First-principles data

Q: What does SevenNet-0 (machine-learned potential) give for LuTaS4 [C2/c] (remark: without LO-TO splitting)?
A: The highest zone-center phonon frequency is 417 cm-1.